Calculated properties

Within r²SCAN on HSE06 geometries, C_{i} in β-Si3N4 (charge +3, spin 1/2, about Cs symmetry, nucleus: N with 1 C at 1.41 Å and 2 Si at 1.73 Å, 1.41 Å from the atom with the most spin) (remark: in a test radical the isotropic part was over 25% off the all-electron value) is found to have an isotropic hyperfine parameter A_iso of ¹⁴N of 19.6 MHz and a ¹⁴N anisotropic hyperfine constant b (A∥ = a + 2b) of 7.35 MHz.